| compound | case | method | remark | result |
|---|---|---|---|---|
| NH-terminated TiN(111) with NH at every N site of the next layer | reaction N-H* + TiF4 → N-TiF3* + HF (first ligand exchange), 0.93 nm² surface cell | transition-state theory on rev-vdW-DF2//r²SCAN+rVV10 | r2SCAN+rVV10 missed its lab check on barriers; a higher saddle may lie on the way; the products lie above the transition state; the saddle covers only a later part of the step | base-10 logarithm of the per-site rate (s⁻¹, per free site) of barrier crossing from the gas at 1 Torr and 300 °C 4.1; base-10 logarithm of the per-site rate (s⁻¹, per free site) of barrier crossing from the gas at 1 Torr and 400 °C 3.6; log10 kIS→TS (k in s⁻¹, IS = start of the path) at 100 °C 5.3; log10 kIS→TS (k in s⁻¹, IS = start of the path) at 200 °C 6.9; log10 kIS→TS (k in s⁻¹, IS = start of the path) at 300 °C 8.0; log10 kIS→TS (k in s⁻¹, IS = start of the path) at 400 °C 8.7 |
| diffusion of the interstitial C along the Σ11 (113)[1-10] symmetric tilt grain boundary in L12 Al3Sc | - | RPBE | not checked against measurements | ΔEm ([1-10]) 0.95 eV; ΔEm ([33-2]) 1.60 eV; migration barrier along the easiest direction, referenced to bulk -0.80 eV; migration barrier in the easiest direction minus the bulk's, plus the segregation energy -1.17 eV |
| hydroxylated monoclinic HfO2(-111), with 2.3 terminal OH and 2.3 bridging OH per nm² | adsorbed product of the step O-H* + WCl5 → O-WCl4* + HCl, coverage 0.76 per nm² | r²SCAN on r²SCAN+rVV10 geometries | the product may have lower forms | vacuum-level shift upon adsorption (vs. the adsorbate-free surface) 0.78 eV |
| pristine NiSi(010) in the Pnma setting with b as the smallest lattice parameter | surface Ni atom (bonded to 4 Si, and to Zr of the adsorbate; 0.1 Å below the adsorbate-free surface's top heavy atom) beside intact adsorbed Zr(NEtMe)4, adsorbed at an areal density of 0.44/nm² | PBEsol ΔSCF on r²SCAN+rVV10 geometries | its lab check passed, but had no case like this; the thin slab distorts; the surface is metastable, as it has a lower form; partly dissociated, with a bond stretched by over 18%; its calibration, in a metal, may not carry over | Ni 2p3/2 binding energy (referenced to the Fermi level, calibrated to one measured line) 853.04 eV |